rhombohedral Ba2SrB6O12 (#167); r²SCAN; highest polar LO phonon frequency: 1516 cm^-1
trigonal MgCoF6 (#163); r2SCAN+U and HSE06; highest polar LO phonon frequency: 716 cm^-1
orthorhombic sodium yttrium orthosilicate (NaYSiO4) (#62); r²SCAN; highest polar LO phonon frequency: 1060 cm^-1
monoclinic Cu2Al2Te3Se (#5); r2SCAN and r2SCAN+rVV10; highest polar LO phonon frequency: 352 cm^-1
Ca2InGaS5 (Cmc21); r²SCAN; highest polar LO phonon frequency: 415 cm^-1
cubic Ag3TaSe4 (#215); r2SCAN and r2SCAN+rVV10; highest polar LO phonon frequency: 255 cm^-1
monoclinic Fe3B7O14 (#9); r2SCAN+U and HSE06; highest polar LO phonon frequency: 1433 cm^-1
triclinic barium pyroarsenate (Ba2As2O7) (#2); r²SCAN; highest polar LO phonon frequency: 925 cm^-1
SrCl2·6H2O (P321); r2SCAN and r2SCAN+rVV10; highest polar LO phonon frequency: 3679 cm^-1
LaNiBi (F-43m); r²SCAN; highest polar LO phonon frequency: 145 cm^-1
demicheleite-(Br) (BiSBr) (Pnma); r2SCAN and r2SCAN+rVV10; highest polar LO phonon frequency: 304 cm^-1
Mg2SiSe4 (I-42m); r2SCAN and r2SCAN+rVV10; highest polar LO phonon frequency: 461 cm^-1
α-zinc metaphosphate (#15); r²SCAN; highest polar LO phonon frequency: 1339 cm^-1
stannite Cu2ZnSiTe4 (I-42m); r2SCAN and r2SCAN+rVV10; highest polar LO phonon frequency: 358 cm^-1
rhombohedral PdSnF6 (#148); r2SCAN and HSE06; highest polar LO phonon frequency: 629 cm^-1
cubic zinc orthotitanate (Zn2TiO4) (#227); r²SCAN; highest polar LO phonon frequency: 783 cm^-1